First-principles data

clean Cu(111) surface, band of the skeletal bend at C bonded to Mo and O (mixed with the skeletal bend at Mo bonded to five C and four Cu; the highest in wavenumber of 3 such; 3 modes per cell) at the reacting site after the step Mo(CO)6 → Mo(CO)5* + CO*, 0.9 nm² per periodic cell
functional: r²SCAN+rVV10
remark: such values missed their lab check in r2SCAN+rVV10; the product may have lower forms
ω_harm (intensity-weighted mean): 589 cm-1

Si-I, (Si_i–Bi_Si) defect complex, global-minimum configuration found for each charge state
functional: r²SCAN
trap level Et − Ev (0/1-): 0.61 eV
rate of change with pressure of ET − EV for the (0/-1) level: -14 meV/GPa
pressure derivative of the (0/-1) level depth below the conduction-band minimum: -4 meV/GPa

ScPtGa (space group #62)
functional: PBEsol + Boltzmann transport
remark: the same calculation in r2SCAN missed its lab check
electrical resistivity due to phonon scattering at 295 K, current along a: 23.1 uOhm cm
electron-phonon resistivity at 295 K along [010]: 27.0 uOhm cm
ρc(295 K), phonon-limited: 43.1 uOhm cm
ρph,avg at 295 K (average over directions): 29.0 uOhm cm

bare monoclinic ZrO2(-111), surface Zr atom (bonded to 6 O, and to F of the adsorbate; 0.8 Å below the adsorbate-free surface's top heavy atom) beside intact adsorbed HF, coverage 0.75 per nm²
functional: PBEsol ΔSCF on r²SCAN+rVV10 geometries
remark: its lab check passed, but had no case like this; at best metastable, as a reacted form is lower; less sure for a transition metal in a compound
XPS chemical shift of Zr 3d5/2 from the substrate component: 0.08 eV